Relaxed structures from a DFT study of perovskite BaZrO3 with 1 Ge for Zr in 8 formula units; stress-free

They can include metastable forms, forms that only their symmetry keeps from distorting, and reference structures, such as a clean host or a free molecule. Many lattices were held, and may come from another functional. Learned potentials proposed many of the starting structures, and made any amorphous part.

A crystal, started in the perovskite structure (Ba8GeZr7O24), relaxed in PBEsol with the lattice free:
{"group": "C2/m", "cell": {"a": 11.739, "b": 11.726, "c": 8.28, "beta": 90.0}, "sites": [["Ba", "4i", 0.2456, 0.5, 0.2535], ["Ba", "4i", 0.246, 0.5, 0.7472], ["Ba", "8j", 0.0001, 0.253, 0.2531], ["Ge", "2d", 0, 0.5, 0.5], ["O", "4i", 0.0043, 0.5, 0.7387], ["O", "4i", 0.0188, 0, 0.7492], ["O", "8j", 0.1195, 0.3805, 0.4957], ["O", "8j", 0.1245, 0.3757, 0.0052], ["O", "8j", 0.1251, 0.1255, 0.0194], ["O", "8j", 0.1254, 0.1257, 0.4819], ["O", "8j", 0.2383, 0.2434, 0.7488], ["Zr", "2a", 0, 0, 0], ["Zr", "2b", 0, 0.5, 0], ["Zr", "2c", 0, 0, 0.5], ["Zr", "4e", 0.25, 0.25, 0], ["Zr", "4f", 0.25, 0.25, 0.5]]}

A crystal, started in the perovskite structure (Ba8GeZr7O24), relaxed in r2SCAN+rVV10 with the lattice free:
{"group": "Pm-3m", "cell": {"a": 8.319}, "sites": [["Ba", "8g", 0.2467, 0.2467, 0.2467], ["Ge", "1a", 0, 0, 0], ["O", "6e", 0, 0, 0.2378], ["O", "6f", 0.2492, 0.5, 0.5], ["O", "12h", 0, 0.2487, 0.5], ["Zr", "1b", 0.5, 0.5, 0.5], ["Zr", "3c", 0, 0.5, 0.5], ["Zr", "3d", 0, 0, 0.5]]}

A crystal, started in the perovskite structure (Ba8GeZr7O24), relaxed in LDA with the lattice free:
{"group": "C2/m", "cell": {"a": 11.655, "b": 11.633, "c": 8.21, "beta": 90.0}, "sites": [["Ba", "4i", 0.245, 0.5, 0.2536], ["Ba", "4i", 0.2457, 0.5, 0.7473], ["Ba", "8j", 0.0001, 0.253, 0.253], ["Ge", "2d", 0, 0.5, 0.5], ["O", "4i", 0.0049, 0.5, 0.7383], ["O", "4i", 0.0224, 0, 0.7493], ["O", "8j", 0.1193, 0.3806, 0.4951], ["O", "8j", 0.1246, 0.3756, 0.0062], ["O", "8j", 0.125, 0.1256, 0.0233], ["O", "8j", 0.1254, 0.1257, 0.4783], ["O", "8j", 0.236, 0.242, 0.7489], ["Zr", "2a", 0, 0, 0], ["Zr", "2b", 0, 0.5, 0], ["Zr", "2c", 0, 0, 0.5], ["Zr", "4e", 0.25, 0.25, 0], ["Zr", "4f", 0.25, 0.25, 0.5]]}
